Task: estimate the one-shot HSE06 on r2SCAN+rVV10 orbitals and geometries result for a free-standing (211) film of 5 cation layers cut from antipolar orthorhombic (Pbca) ZrO2 (indexed on a 10.1 × 5.3 × 5.1 Å cell, at -1.5% biaxial strain, bare) (remark: not checked against measurements; the k-mesh can miss a band edge).
Answer: depth of the bulk conduction band minimum below the mean vacuum level of the two faces 2.73 eV

Q: What does r2SCAN+rVV10 give for a free-standing Hf0.5Zr0.5O2 slab (parent phase: tetragonal P42/nmc, orientation: (101), cation layers: 8) (indexed on a 3.6 × 3.6 × 5.2 Å cell, Hf and Zr in alternate planes, with 4 H2O taken up on each face per 45 Å² cell) (remark: not checked against measurements; sensitive to the arrangement of H; the k-mesh can miss a band edge)?
A: The depth of the bulk conduction band minimum below the mean vacuum level of the two faces is 0.98 eV.

Q: What does one-shot HSE06 on r2SCAN+rVV10 orbitals and geometries give for a freestanding nanosheet of polar Pmn2_1-phase HfO2 with (110) faces and 5 cation layers (indexed on a 3.4 × 5.1 × 3.8 Å cell, with 4 H2O taken up on each face per 47 Å² cell) (remark: not checked against measurements; sensitive to the arrangement of H; the k-mesh can miss a band edge)?
A: The depth of the bulk conduction band minimum below the mean vacuum level of the two faces is 1.08 eV.